Simulation summary

According to r²SCAN+rVV10, the (011) surface of SrGa2Te4 (Cccm) has a surface energy σ of 0.33 J/m2.
According to r²SCAN+rVV10, the (10-13) surface of InGeTe3 (P-31m) has a surface energy σ of 0.24 J/m2.
At the DFT (r2SCAN) level, cubic Os7Sc4Ge6(110) (Im-3m, No. 229) shows a surface energy σ of 1.85 J/m2.
At the DFT (r2SCAN) level, the (100) surface of In2AlP3 (Imm2) shows a surface energy σ of 0.80 J/m2.